According to r²SCAN+rVV10, Co8La3K2Ge8 (I4/mmm, No. 139) has a bulk modulus B_0 of 51 GPa. At the r2SCAN level, Cs2PoTeO6 (Fm-3m, No. 225) shows a bulk modulus B_0 of 128 GPa. At the r2SCAN level, Ba6Ag5 (Immm) shows a bulk modulus B_0 of 22 GPa. According to PBEsol, NiZnB2O5 (P-1, No. 2) has a bulk modulus B_0 of 143 GPa. According to r²SCAN+rVV10, Hf3TeSe (I4mm, No. 107) has a bulk modulus B_0 of 66 GPa. According to r2SCAN, Sc7O3N4 (R-3m) has a bulk modulus B_0 of 200 GPa. According to PBEsol, Ti5Ta (P6/mmm) has a bulk modulus B_0 of 134 GPa. At the r2SCAN level, lanthanum dititanate (P2_1, No. 4) shows a bulk modulus B_0 of 145 GPa. According to PBEsol, AlY5Si6O21 (C2, No. 5) has a bulk modulus B_0 of 141 GPa. At the r2SCAN level, Al5Ba4SiAsO12 (I-4, No. 82) shows a bulk modulus B_0 of 94 GPa. According to r²SCAN+rVV10, HgLi2Br4 (Fd-3m, No. 227) has a bulk modulus B_0 of 30 GPa. According to r2SCAN, Al7Ni16Dy6 (Fm-3m, No. 225) has a bulk modulus B_0 of 124 GPa.